Computed values

Calculations on nitrogen replacing oxygen (N_O) (site 2 of 4) in CdZn2O3 in R3, rhombohedral (4.17% N) with DFT (r2SCAN) yield a lattice constant a of 5.813 Å, a lattice constant c of 16.29 Å, a mean distance from the doped site to its 4 nearest neighbours of 1.978 Å and a change in volume per atom of -0.167 %.
Calculations on Zr2PtZn in P4mm, tetragonal with DFT (PBEsol) yield a lattice constant a of 3.348 Å and a lattice constant c of 6.463 Å.
Calculations on a 2D slab of InGa3Se4 with DFT (r2SCAN) yield a lattice constant a of 3.829 Å, a lattice constant b of 6.651 Å and a height between the outermost atoms of 5.035 Å.
With DFT (PBE), we obtain for bromine replacing sulfur (Br_S) in wurtzite cadmium sulphide (12.5% Br) a lattice constant a of 4.266 Å, a lattice constant c of 6.994 Å, a mean distance from the doped site to its 4 nearest neighbours of 2.890 Å and a change in volume per atom of 5.530 %.
Calculations on zirconium replacing hafnium (Zr_Hf) (site 1 of 2) in Hf3VN4 in R-3m, rhombohedral (8.33% Zr) with DFT (PBEsol) (remark: doubtful: the cells may differ in a second way, such as a distortion that only some of them made, so their differences needn't come from the stated change) yield a lattice constant a of 3.132 Å, a lattice constant c of 30.17 Å, a mean distance from the doped site to its 6 nearest neighbours of 2.259 Å and a change in volume per atom of 0.379 %.
Experiment gives AlSb (F-43m) a density of 4.26 g/cm³ (300 K). With DFT (PBEsol), we obtain for rock-salt AlSb in Fm-3m a lattice constant a of 5.700 Å, a density of 5.335 g/cm³, a mean distance to the nearest neighbour of 2.850 Å and a mean distance from Al to its 6 nearest neighbours of 2.850 Å.
Calculations on tin replacing indium (Sn_In) in InGaSbAs in R3m, rhombohedral (1 in 7) with DFT (r2SCAN) yield a lattice constant a of 4.347 Å, a lattice constant c of 21.40 Å, a mean distance from the doped site to its 4 nearest neighbours of 2.742 Å and a change in volume per atom of 0.860 %.
With DFT (PBEsol), we obtain for CdHgSTe in P3m1, trigonal a lattice constant a of 4.373 Å and a lattice constant c of 7.171 Å.
With DFT (PBEsol), we obtain for MnCoGe2 in C2/m, monoclinic a lattice constant a of 11.48 Å, a lattice constant b of 3.835 Å, a lattice constant c of 4.901 Å, a density of 8.247 g/cm³, a mean distance to the nearest neighbour of 2.357 Å and a β of the conventional cell of 104.8 °.
With DFT (PBEsol), we obtain for nitrogen replacing oxygen (N_O) (next to 2 Ru) in Sr2TiRuO6 in P4/mmm, tetragonal (16.7% N) a lattice constant a of 5.587 Å, a lattice constant c of 3.784 Å, a mean distance from the doped site to its 2 nearest neighbours of 1.892 Å and a change in volume per atom of 0.041 %.
With DFT (PBE), we obtain for palladium replacing copper (Pd_Cu) in Be2Cu in Fd-3m, cubic (6.25% Pd) a lattice constant a of 6.037 Å, a mean distance from the doped site to its 16 nearest neighbours of 2.546 Å and a change in volume per atom of 0.746 %.
Calculations on nitrogen replacing carbon (N_C) in TiCrC2 in R-3m, rhombohedral (1 in 14) with DFT (PBE) (remark: doubtful) yield a lattice constant a of 2.971 Å, a lattice constant c of 14.52 Å, a mean distance from the doped site to its 6 nearest neighbours of 2.139 Å and a change in volume per atom of 0.550 %.
With DFT (PBEsol), we obtain for TaWSi4 in Cmmm, orthorhombic a lattice constant a of 4.574 Å, a lattice constant b of 7.978 Å, a lattice constant c of 4.575 Å, a density of 9.492 g/cm³, a mean distance to the nearest neighbour of 2.645 Å and a shortest distance between two atoms of 2.644 Å.
Experiment gives Nb2C (L'3 type, P63/mmc) a density of 7.791 g/cm³ (X-ray density). With DFT (PBEsol), we obtain for α-diniobium carbide in Pnma, orthorhombic a lattice constant a of 10.85 Å, a lattice constant b of 3.068 Å, a lattice constant c of 4.942 Å, a density of 7.986 g/cm³, a mean distance to the nearest neighbour of 2.163 Å and a shortest distance between two atoms of 2.163 Å.
With DFT (r2SCAN), we obtain for selenium replacing phosphorus (Se_P) (site 1 of 4) in In6P4AsSb in Cm, monoclinic (12.5% Se) a lattice constant a of 22.37 Å, a lattice constant b of 4.329 Å, a lattice constant c of 7.464 Å, a mean distance from the doped site to its 4 nearest neighbours of 2.766 Å and a change in volume per atom of 2.469 %.
Calculations on MgGaN in P4/nmm with DFT (PBEsol) yield a lattice constant a of 3.170 Å, a lattice constant c of 7.455 Å, a density of 4.789 g/cm³, a mean distance to the nearest neighbour of 1.955 Å and a shortest distance between two atoms of 1.860 Å.
Calculations on manganese replacing cobalt (Mn_Co) in CoWP in Pnma, orthorhombic (1 in 8) with DFT (PBE) yield a lattice constant a of 5.806 Å, a lattice constant b of 3.749 Å, a lattice constant c of 6.741 Å, a mean distance from the doped site to its 4 nearest neighbours of 2.261 Å and a change in volume per atom of 0.112 %.
Experimentally, ZrB2 (P6/mmm) has a = 3.169, c = 3.53 Å (hexagonal). Calculations on AlB2-type zirconium diboride in P6/mmm, hexagonal with DFT (PBE) yield a lattice constant a of 3.168 Å and a lattice constant c of 3.535 Å.
With DFT (r2SCAN), we obtain for arsenic replacing selenium (As_Se) in KNaSe in F-43m, cubic (1 in 8) a lattice constant a of 7.322 Å, a mean distance from the doped site to its 8 nearest neighbours of 3.213 Å and a change in volume per atom of 1.125 %.
Calculations on InAlPSb in P3m1, trigonal with DFT (PBEsol) yield a lattice constant a of 4.248 Å and a lattice constant c of 6.967 Å.
With DFT (PBEsol), we obtain for a (001) thin film of cobalt monosilicide (about 9 Å thick) a lattice constant a of 4.385 Å, a lattice constant b of 4.385 Å, a mean distance to the nearest neighbour of 2.287 Å and a height between the outermost atoms of 7.285 Å.
As measured, CuInSe2 (I-42d) has a = 5.76 Å. With DFT (PBEsol), we obtain for chalcopyrite CuInSe2 in I-42d a lattice constant a of 5.756 Å and a lattice constant c of 11.59 Å.
With DFT (PBEsol), we obtain for RbNaH2O2 in Pm a lattice constant a of 4.211 Å, a lattice constant b of 4.019 Å and a lattice constant c of 5.902 Å.
With DFT (r2SCAN), we obtain for silicon replacing gallium (Si_Ga) in a sheet of GaTeCl (1 in 12) a lattice constant a of 4.116 Å, a lattice constant b of 5.934 Å, a height between the outermost atoms of 5.312 Å, a mean distance from the doped site to its nearest neighbour of 2.091 Å and a change in area per atom of 0.787 %.